DFT results

According to r2SCAN, HfTiRuZn (I4/mmm, no. 139) has a lowest ω_opt(Γ) (< 0 if imaginary) of 105.4 1/cm.
At the HSE06 level, NaAgMgSiTe₄ (I4̄, no. 82) shows a lowest ω_opt(Γ) (< 0 if imaginary) of 28.20 1/cm.